| crystal | space group | method | remark | formation energy [eV per atom] |
|---|---|---|---|---|
| SnSi3C2Ge2 | Cm | GGA-PBE | doubtful: it includes the strain energy of another functional's geometry | 0.32 |
| ordered W0.75Mo0.25S2 | P-6m2 | PET-OMat-S (machine-learned potential) | doubtful: it includes the strain energy of another functional's geometry | -0.81 |